DFT results

With HISS, we obtain for a Nb–vacancy defect pair (NbHf–VO) in m-hafnia (3-fold Hf-coordinated O site, mean distance 2.08 Å, total magnetic moment 1 μB for q = -2 and 2 μB for q = -3, metastable configuration for q = -2) (remark: a lower electronic state was found; the spin is unsure; such values missed their lab check) a vertical photoionisation energy for electron release from charge state -3 of 1.36 eV.
Calculations on interstitial Fe in alpha-quartz SiO2 (P3221) (net spin 3 μB at charge +1 and 4 μB at charge 0, in a metastable form at charge +1) with r2SCAN (remark: the spin is unsure; such energies were too low in their lab check) yield a vertical photoionisation energy for electron release from charge state 0 of 4.49 eV and a vertical luminescence energy for valence-band hole capture, initial defect charge 0 of 2.11 eV.
Calculations on a Ga–Pt defect pair (GaSi–PtSi) in diamond cubic silicon (N↑ − N↓ equivalent to 1 μB at q = 0 and 0 μB at q = -1) with r2SCAN (remark: the spin is unsure; such energies were too low in their lab check) yield a vertical photoionisation energy for electron release from charge state -1 of 0.31 eV, a vertical luminescence energy for valence-band hole capture, initial defect charge -1 of 0.47 eV and a vertical absorption energy for exciting a valence band electron to the defect at charge 0 of 0.76 eV.
With DD-r2SCAN, we obtain for a Si interstitial (Si_{i}) in β-silicon nitride (N↑ − N↓ equivalent to 0 μB at q = -2 and 1 μB at q = -3) (remark: a lower electronic state was found; such values missed their lab check) a vertical photoionisation energy for electron release from charge state -3 of 2.90 eV and a vertical luminescence energy for valence-band hole capture, initial defect charge -3 of 4.05 eV.